Simulation summary

Sn substituting for Pt in L12 CrPt3 (space group Pm-3m) (1 in 24) was studied in r²SCAN (remark: doubtful), where its total spin moment per cell equals 24.9 Bohr magnetons.
Within PBEsol, a neutral germanium vacancy defect (Vac_Ge) (next to 3 Ge and 1 Si) in Ge₂Si (space group #164) (24-atom cell) (remark: doubtful: the moment doesn't fit the electron count, so bands are partly filled on this k-mesh) is found to have a total spin moment per cell of 0.531 Bohr magnetons and a maximum local spin moment of 0.118 Bohr magnetons.
P substituting for Zn (site 1 of 2) in Zn3V2O8 (space group Cmce) (1 in 6) was studied in N12, where its total spin moment per cell equals 3 Bohr magnetons and its maximum local spin moment equals 1.183 Bohr magnetons.
A chlorine-for-selenium substitution (Cl_Se) (site 1 of 9) in Hf₃SSe₉Zr₂ (space group #156) (1 in 36) was studied in rVV10 (remark: doubtful), where its total spin moment per cell equals 0.292 Bohr magnetons and its maximum local spin moment equals 0.050 Bohr magnetons.
A neutral hydrogen vacancy defect (Vac_H) (site 2 of 2) in CaCdCl₂H₂O₂ (space group #156) (32-atom cell) was studied in MGGAC, where its total spin moment per cell equals 0.998 Bohr magnetons and its maximum local spin moment equals 0.770 Bohr magnetons.
Zn substituting for Ge in HfGeO4 (space group I41/a) (1 in 4) was studied in r2SCAN+rVV10, where its total spin moment per cell equals 2 Bohr magnetons and its maximum local spin moment equals 0.329 Bohr magnetons.
Within AM05, a copper-for-manganese substitution (Cu_Mn) in potassium trifluoromanganate (space group #140) (1 in 8) is found to have a total spin moment per cell of 4 Bohr magnetons and a maximum local spin moment of 4.476 Bohr magnetons.
Neutral sulfur on the chlorine site (S_Cl) in Cl₂Mn₂S (space group #12) (30-atom cell) was studied in optB86b-vdW+U, where its total spin moment per cell equals 1 Bohr magnetons and its maximum local spin moment equals 4.588 Bohr magnetons.
Within LDA, a neutral fluorine vacancy defect (Vac_F) in FKO₆Te₃ (space group #148) (44-atom cell) (remark: doubtful: the moment doesn't fit the electron count, so bands are partly filled on this k-mesh) is found to have a total spin moment per cell of 0.555 Bohr magnetons and a maximum local spin moment of 0.040 Bohr magnetons.
Within BLYP, Cd substituting for Sn in alpha-PbO2-type SnO2 (space group Pbcn) (1 in 8) is found to have a total spin moment per cell of 2 Bohr magnetons and a maximum local spin moment of 0.259 Bohr magnetons.
Within PBEsol, a sulfur-for-bromine substitution (S_Br) in a sheet of Br₆CdMn₂ (1 in 24) is found to have a total spin moment per cell of 39 Bohr magnetons and a maximum local spin moment of 4.477 Bohr magnetons.
Within PBEsol, a nitrogen-for-oxygen substitution (N_O) in Ba₂NiO₆U (space group #225) (1 in 18) is found to have a total spin moment per cell of 5 Bohr magnetons and a maximum local spin moment of 1.455 Bohr magnetons.